Calculated properties

[r²SCAN] Ag1 Ba2 In1 O4 (P4/mmm) (remark: without LO-TO splitting): highest optical phonon frequency at Γ = 660 cm-1